Simulation summary

When the monoclinic Pb₃Sn₂S₅ (010) surface in No. 12 (8.2 Å thin film) is calculated with HSE, the theoretical E_g is 1.57 eV.
We ran HSE on a neutral Y-on-Rh antisite in Y3Rh2AgIn3 in P31m (27-atom cell, from the pure elements) (remark: doubtful: it includes the strain energy of another functional's geometry) and found that its defect formation enthalpy ΔH_f is 2.77 eV.
When substitutional bismuth on the gallium site (Bi_Ga) in β-gallium(II) telluride (sublattice concentration 1/16) is calculated with r²SCAN+D3(BJ), the electronic density of states near the Fermi level (within about 0.4 eV) is 0.033 states/eV per atom.
When the trigonal CaSn₂Te₃ (112̄0) surface in No. 164 (11.1 Å thin film) is calculated with r²SCAN, the ionization potential is 4.29 eV.
We ran r²SCAN on a neutral Tl-on-Mo antisite (5-fold site) in TlMo2O2Cl7 in P-1 (24-atom cell) and found that its net μ_spin per cell is 1 Bohr magnetons and its highest spin moment of any atom is 0.680 Bohr magnetons.
We ran r²SCAN on substitutional copper on the molybdenum site (Cu_Mo) in trigonal molybdenum phosphide (MoP) in No. 156 (sublattice concentration 1/18) (remark: doubtful) and found that its substitution energy E_sub is 2.47 eV.
When Sr substituting for Ba (8-fold site) in Ba2CaPd3O6 in Fmmm (25% Sr) is calculated with HSE, the theoretical widest gap in the density of states around E_F is 3.087 eV and the theoretical occupied-unoccupied gap is 3.087 eV.
When substitutional antimony on the selenium site (Sb_Se) in tetragonal AgCd₂GaSe₄ in No. 121 (sublattice concentration 1/16) is calculated with CAM-B3LYP, the theoretical widest gap in the density of states around E_F is 2.922 eV, the theoretical occupied-unoccupied gap is 2.922 eV, the net μ_spin per cell is 1 Bohr magnetons and the highest spin moment of any atom is 0.292 Bohr magnetons. When undoped AgCd2GaSe4 (phase not stated) is measured, the band gap is 1.7 eV (293 K, approximate value).
When the monoclinic FeCoPt₂ (010) surface in No. 8 (5.4 Å thin film) is calculated with GGA-PBEsol, the surface formation energy is 2.39 J/m^2.
We ran r²SCAN on substitutional tin on the niobium site (Sn_Nb) in rhombohedral Zr₂Ti₂NbN₅ in No. 166 (sublattice concentration 1/4) and found that its substitution energy E_sub is 5.19 eV.
When kyanite (Al₂SiO₅) is calculated with vdW-DF3-opt2, the theoretical widest gap in the density of states around E_F is 5.812 eV and the theoretical occupied-unoccupied gap is 5.812 eV. When it is measured, the band gap is 9.4 eV (kyanite, 300 K, normal-incidence specular reflectance).
We ran r²SCAN on a neutral Se vacancy (site 3 of 3) in Sc6BSe5 in C2/m (36-atom cell) and found that its electronic density of states near the Fermi level (within about 0.4 eV) is 0.454 states/eV per atom.